formula	symmetry	system	theory	remark	P-wave modulus M at small strain [GPa]
TiAl	P4/mmm, #123	L1_0 structure, deformed only along the normal to (001), lattice in the plane held	r²SCAN	-	185
NbN	Fm-3m, #225	under uniaxial strain perpendicular to (100), in-plane lattice parameters fixed	r²SCAN	in r2SCAN the structure is unstable, or nearly so, even before it's strained	694
CoAl	Pm-3m, #221	under uniaxial strain perpendicular to (100), in-plane lattice parameters fixed	r²SCAN	-	348